PBEsol gives Al4Sb3P (P-43m) (+1% [111] uniaxial strain) a mean electron effective mass of 0.20 electron masses.
LDA gives In2Sc2YN5 (R3m) (+2.4% equibiaxial strain in (0001), other strain components zero) a mean electron effective mass of 0.37 electron masses.
PBE gives Tl2ClBr (R-3m) (remark: doubtful) a mean electron effective mass of 0.31 electron masses.
PBEsol predicts that TiZrHf2S8 (Pmm2) (P = 4.5 GPa) has a mean electron effective mass of 0.24 electron masses.